Computed values

HfNbS4 (P2/m), ultrathin sheet, 2 monolayers
functional: rev-vdW-DF2
remark: doubtful
density of electronic states g(E) within roughly 0.2 eV on either side of the Fermi level: 0.425 states/eV per atom